Calculated properties

crystal, case, theory, remark, result
interstitial H near the interface of SiO2 on relaxed Si0.75Ge0.25(001), "8.6 Å from interface 1 inside Si₀.₇₅Ge₀.₂₅, charge-dependent bonding: 2 Si at +1, 1 Si at -1", TASK, one site in one model; its depth differs with its charge; the same calculation in HSE06 missed its lab check, thermodynamic charge transition level ε(+1/-1) referenced to the Si₀.₇₅Ge₀.₂₅ valence band maximum 0.38 eV
near-interface hydrogen interstitial in HfO₂/SiO₂/strained Si₀.₇₅Ge₀.₂₅(001) (lattice-matched in plane to Si), "1.4 Å deep in a-SiO₂ from interface 1 (top (001) surface of Si₀.₇₅Ge₀.₂₅), bonded to 2 Si at q = +1, to 1 Si at q = -1", HISS, one site in one model; its rebonding leaves an atom further out short of a bond; its depth differs with its charge; the same calculation in HSE06 missed its lab check, thermodynamic charge transition level ε(+1/0) referenced to the Si₀.₇₅Ge₀.₂₅ valence band maximum 0.48 eV
N on Si's site near the interface of pseudomorphic Si0.75Ge0.25 on Si(001), "d = 3.1 Å from interface 1 into Si₀.₇₅Ge₀.₂₅, NN: 4 Si", TASK, one site in one model; the same calculation in HSE06 missed its lab check, thermodynamic charge transition level ε(0/-1) referenced to the Si₀.₇₅Ge₀.₂₅ valence band maximum 0.51 eV